Calculations on Sn1 Y12 Zn6 in Im-3 with r²SCAN yield a Re(ε) at 633 nm of -3.4 and an imaginary part of the relative permittivity at 633 nm of 21.

Calculations on Al8 Ru1 in I4/mmm with r²SCAN yield a Re(ε) at 633 nm of -16 and an imaginary part of the relative permittivity at 633 nm of 31.